Calculated properties

1. ScNa₃Ge₂Se₆ (C2, #5): r²SCAN+rVV10 shear modulus μ 18 GPa, elastic modulus 46 GPa
2. zirconium germanate (ZrGeO₄) (I4₁/a, #88): r²SCAN shear modulus μ 98 GPa, elastic modulus 256 GPa
3. Pd₇Se₆ (Pm-3m, #221): r²SCAN shear modulus μ 37 GPa, elastic modulus 100 GPa
4. Al₈O₇Cl₈ (P-1, #2): r²SCAN+rVV10 shear modulus μ 34 GPa, elastic modulus 84 GPa
5. Ni20Zn3B6 (Fm-3m): r²SCAN shear modulus μ 91 GPa, elastic modulus 241 GPa
6. ScLuAs₂ (P6₃mc, #186): r²SCAN shear modulus μ 62 GPa, elastic modulus 150 GPa
7. Sn₂Ca₃Se₅ (I4/mmm, #139): r²SCAN+rVV10 shear modulus μ 32 GPa, elastic modulus 81 GPa
8. SnIn₂AcBa₄O₁₀ (P4/mmm, #123): PBEsol shear modulus μ 43 GPa, elastic modulus 113 GPa
9. ZnNi₃Sc₂Sb₃ (Imm2, #44): r²SCAN+rVV10 shear modulus μ 60 GPa, elastic modulus 154 GPa
10. Y₃O (P6₃22, #182): r²SCAN shear modulus μ 40 GPa, elastic modulus 101 GPa
11. Cs3Ge13Si4 (Fd-3m): r²SCAN shear modulus μ 27 GPa, elastic modulus 67 GPa
12. Mo₂Nb₂CrO₁₄ (Cm, #8): r²SCAN+rVV10 shear modulus μ 48 GPa, elastic modulus 119 GPa